Simulation summary

Within PBEsol, the band of the rock of CH3 bonded to O (6 modes per cell) at the reacting site before the step O-Hf(OMe)3* + H2S → O-Hf(OMe)2(SH)* + MeOH (earlier: Hf(OMe)4 monomer binds at O-H and loses OMe as MeOH) on alpha-cristobalite SiO2 (101) surface carrying 4.9 × 10¹⁴ single silanols/cm² (computational cell 1.6 nm² in area) (remark: such values missed their lab check in r2SCAN+rVV10) is found to have an ω_harm (intensity-weighted mean) of 1133 1/cm.